Q: What does hybrid DFT (HSE06) give for O on N's site near the interface of Al2O3 on GaN(0001) (4.1 Å into the GaN from interface 1, the Ga face, (0001), of GaN against Al2O3) (remark: one site in one model; shallow levels aren't counted)?
A: The q (E_VBM ≤ E_F ≤ E_CBM, GaN) is 1 e.

Q: What does DFT (PBEsol) give for polar orthorhombic (Pca21) Hf0.75Zr0.25O2 with Mg on 6.25% of the cation sites and compensating vacancies on 3.12% of the O sites (stress-free, one quasi-random Hf23Zr7Mg2O62 cell, single domain, axis 1 the long one and 3 along the polarization as counted from fluorite) (remark: not checked against measurements)?
A: The second-order elastic constant C11 is 350 GPa, the second-order elastic constant C22 is 371 GPa, the second-order elastic constant C33 is 381 GPa, the second-order elastic constant C23 is 128 GPa, the second-order elastic constant C13 is 111 GPa and the second-order elastic constant C12 is 141 GPa.

Q: What does DFT (r2SCAN) give for an O atom (bonded to 2 In and 1 Ga; 3.91 Å from the defect) at interstitial H (charge +1; as a hydroxyl; nearest metals Ga at 2.2 Å, Ga at 2.4 Å, Ga at 2.5 Å, In at 2.9 Å and Ga at 3.3 Å) in amorphous InGaO_x (In/Ga = 1/2) (remark: such values missed their lab check; a learned potential made the glass)?
A: The oxygen-17 quadrupolar coupling C_Q is 3.98 MHz and the η_Q is 0.48.

Q: What does DFT (r2SCAN) give for Ti on Si's site next to a vacancy of N in beta-Si3N4 (P63/m) (on the N site with 3 Si neighbours at a mean 1.74 Å, net spin 1 μB at charge -2 and 2 μB at charge -3) (remark: the spin is unsure; such energies were too low in their lab check)?
A: The E_opt (vertical), electron photoionization to the conduction band from charge -3 is 0.78 eV and the E_em^vert (h⁺ capture, initial q = -3) is 4.20 eV.

Q: What does ωB97X-D3(BJ) give for the transition state of the gas-phase protolysis Pt(acac)2 + (CH3)2NNH2 → Pt(CH3N(CH3)NH)(acac) + Hacac (singlet path; Hacac: acetylacetone (enol), acac: acetylacetonate)?
A: The length of the Pt-O bond being cleaved is 2.03 Å, the Mayer bond order of the scissile platinum–oxygen bond is 0.46, the length of the H-N bond being cleaved is 2.09 Å, the Mayer bond order of the scissile hydrogen–nitrogen bond is 0.05, the r_Pt–N (forming bond) is 2.00 Å and the MBO of the forming Pt–N bond is 0.93.

Q: What does DFT (r2SCAN) give for diffusion of the Co vacancy along the coincidence interface of B20 CoSi(001) with Ru(0001) (matched at 5:15 surface cells, rotated by 11.6°, Ru strained by 2.5% and -1.4%) (remark: this method missed its lab check; an idealized interface; the host has moments that may be an artifact; not relaxed in its magnetic state; r2SCAN probably overstates its magnetism; the interface was relaxed in a higher electronic state)?
A: The E_seg relative to the same defect in bulk CoSi (negative = bound) is -0.66 eV.

Q: What does r²SCAN+rVV10 with HSE06 band edges give for substitutional copper on the germanium site (CuGe) in cristobalite-like GeSe2 (I-42d) (remark: less sure for a partly filled d or f shell; this method missed its lab check)?
A: The (0/1-) charge transition level above the VBM is 0.78 eV, the (0/1-) charge transition level below the CBM is 1.59 eV, the (1-/2-) charge transition level above the VBM is 1.29 eV and the (1-/2-) charge transition level below the CBM is 1.09 eV.

Q: What does HSE06-D3(BJ)//r²SCAN+rVV10 with a ωB97M-V cluster correction give for the etch step (*C)2(*CH)CH + H2O(g) → (*C)(*CH)CH(OH) + *CH (H2O breaking the C-C back bond) on diamond(100)(2×1) with a single H on every dimer atom (1.01 nm² cell) (remark: not checked against measurements)?
A: The reactant adsorption energy (negative if bound) is -0.10 eV and the ΔE_rxn from isolated reactants to product is 3.59 eV.

Q: What does rev-vdW-DF2 give for the band of the N-C stretch of CH3 bonded to N (mixed with the N-C stretch of CH2 bonded to two Mo and N; one mode per cell) at the reacting site after the step NMe2* → MeN=CH2* + H* (earlier: NMe2 is adsorbed alone) on bare Mo(110) (1.1 nm² cell) (remark: not checked against measurements; the product may have lower forms)?
A: The IR intensity per cell with the field normal to the surface is 6.5 km/mol.

Q: What does DFT (r2SCAN) give for an O atom (bonded to 3 In; 3.07 Å from the defect) at an O vacancy holding one H (charge -1; as H on metal; the missing O was bonded to 3 In; nearest metals In at 1.8 Å, In at 2.1 Å, In at 2.7 Å, In at 3.5 Å and In at 3.6 Å) in amorphous InZnO_x (In/Zn = 2/1) (remark: such values missed their lab check; a learned potential made the glass; it may ionize in a larger cell; metals trap two of the electrons, and in HSE06 such forms are almost never as stable as charge +1)?
A: The oxygen-17 quadrupolar coupling C_Q is 5.26 MHz and the η_Q is 0.51.

Task: estimate the PBEsol on r²SCAN+rVV10 geometries result for a shorted capacitor of wurtzite AlN (0001) on Pt(111) and under Ti-ended TiN(111) (8 cation planes thick, fcc Pt and rock-salt TiN strained to fit the film, abrupt single-domain model, at the bottom electrode) (remark: the same calculation in r2SCAN+rVV10 missed its lab check; an electrode reconstructed; includes any change in the interface's bonding).
Answer: n-type Schottky barrier for P away from the electrode relative to P toward it -0.03 eV

Q: What does PBEsol on HSE06 geometries give for Be on Ga's site next to Mn on Ga's site in wurtzite GaN (P63mc) (charge +1, spin 1, about Cs symmetry, nucleus: Ga with 4 N at 1.93 to 2.02 Å, 3.2 Å from the atom with the most spin, mean of 2 alike)?
A: The ⁶⁹Ga quadrupole coupling constant is 21.7 MHz and the net spin within the atom's Voronoi cell is 0.009 electrons.

Task: estimate the G0W0@ωB97X-D3(BJ)//ωB97X-D3(BJ) result for gaseous Ga(OH)3 (name: trihydroxogallium).
Answer: binding energy of occupied level 1 counted down from the HOMO, degenerate levels counted once 11.9 eV

Q: What does PW6B95-D3(BJ)//ωB97X-D3(BJ) give for the gas-phase protolysis Rh(OH)2F4 + H2O → Rh(OH)3F3 + HF (remark: the same calculation in ωB97M-V missed its lab check on activation energies)?
A: The enthalpy of activation at 298 K relative to the separated reactants on the quartet path is 44.4 kJ mol⁻¹.

Task: estimate the G0W0@ωB97X-D3(BJ)//ωB97X-D3(BJ) result for gaseous Fe(OH)(Me-amd) (name: (N,N'-dimethylacetamidinato)(hydroxo)iron) (remark: not checked against measurements).
Answer: binding energy of occupied level 31 counted down from the HOMO, degenerate levels counted once 21.3 eV, binding energy of occupied level 32 counted down from the HOMO, degenerate levels counted once 23.1 eV, binding energy of occupied level 33 counted down from the HOMO, degenerate levels counted once 23.9 eV, binding energy of occupied level 34 counted down from the HOMO, degenerate levels counted once 26.6 eV, binding energy of occupied level 35 counted down from the HOMO, degenerate levels counted once 29.0 eV and binding energy of occupied level 36 counted down from the HOMO, degenerate levels counted once 29.2 eV

Task: estimate the RPBE result for S at the Σ7 (0001) twist grain boundary in hcp Ru (one solute atom per 1.33 nm²) (remark: only its sign in r2SCAN was checked against measurements).
Answer: Δ(2γ_int) per solute atom in the Rice-Wang model, solute in the as-cleaved position (negative = embrittling) -1.66 eV

Task: estimate the r²SCAN ΔSCF result for a Zn atom (neighbours O at 1.98, 2.00 and 2.03 Å; H at 1.59 Å; nearest metal Zn at 2.92 Å; 1.59 Å from the defect) at an O vacancy holding one H (charge -1; as H on metal; the missing O was bonded to 1 In and 3 Zn; nearest metals In at 1.7 Å, Zn at 1.9 Å, Zn at 2.0 Å, Zn at 2.2 Å and Zn at 3.1 Å) in amorphous In-Zn oxide (In:Zn = 1:3) (remark: not checked against measurements; a learned potential made the glass; it may ionize in a larger cell; metals trap two of the electrons, and in HSE06 such forms are almost never as stable as charge +1; without the cell's charged background, about 0.2 eV higher per unit of positive charge).
Answer: Zn 2p BE shift vs. mean Zn BE of the defect-free film 0.17 eV

Q: What does r²SCAN+rVV10//rev-vdW-DF2 give for the reaction Ir(CH2CHCH2)* + O* → Ir* + CH2CH(CH2)O* on Ir(100) (remark: the same calculation in rev-vdW-DF2 missed its lab check; the saddle is only one stage's, and another may be higher; DFT didn't follow the whole path; an earlier saddle may be higher)?
A: The activation energy E_a (reference: reactants adsorbed separately) is 1.33 eV.

Task: estimate the hybrid DFT (HSE06) result for the yttrium–vacancy complex (YAl–VN) in wurtzite AlN (P6_3mc) (charge -1, spin 1, about Cs symmetry, nucleus: N with 4 Al at 1.87 to 1.94 Å, 3.56 Å from the atom with the most spin, mean of 2 alike) (remark: the ground state is unsure).
Answer: isotropic part of the nitrogen-14 hyperfine tensor 13.7 MHz, dipolar hyperfine coupling T of ¹⁴N (A∥ = A_iso + 2T) 1.27 MHz, C_Q(¹⁴N) -0.22 MHz, quadrupolar asymmetry parameter η_Q 0.69, net spin within the atom's Voronoi cell 0.064 electrons and PAW-sphere s spin population of the atom 0.009 electrons

Task: estimate the binary-encounter-Bethe (BEB) theory on G0W0 levels//ωB97X-D3(BJ) result for gaseous CHI3 (name: triiodomethane) (remark: not checked against measurements).
Answer: peak position of the electron-impact ionization cross section 54 eV

Q: What does CCSD(T)//ωB97X-D3(BJ) give for the gas-phase dissociative ionization e⁻ + SnH(NMe2) → SnH + NMe2⁺ (rearranged) + 2 e⁻ (remark: not checked against measurements)?
A: The thermodynamic threshold (T = 0 K) is 8.52 eV.

Task: estimate the r²SCAN+rVV10 result for titanium-doped Hf0.25Zr0.75O2 in the polar Pca2_1 phase, Ti on 6.25% of cation sites (stress-free, one quasi-random Zr23Hf7Ti2O64 cell).
Answer: average Bader charge of Ti 2.36 e, average Bader charge of Zr 2.69 e, average Bader charge of Hf 2.73 e and average Bader charge of O -1.34 e

Q: What does ωB97M-V//r²SCAN+rVV10 give for SiH2(NHtBu)2 adsorbed on fluorinated bixbyite Y2O3(111), with 3.1 bridging F per nm² (coverage 0.52 per nm², intact) (remark: not checked against measurements)?
A: The binding energy to the surface (negative if bound) is -2.22 eV.

Task: estimate the HSE06 (relaxed in HSE06) result for amorphous gallium zinc oxide (Ga:Zn = 1:2 in atomic ratio) with interstitial chlorine (at a site where it rests at charge -1 as a chloride ion, with Cl bonded to Zn at 2.30 Å, Zn at 2.38 Å, Fermi level at the conduction band minimum, against ½Cl2) (remark: a learned potential made the glass; not checked against measurements; one site in one model; may include the glass's own relaxation; includes a lasting rearrangement of the glass).
Answer: charged-state formation energy (q = -1) -1.71 eV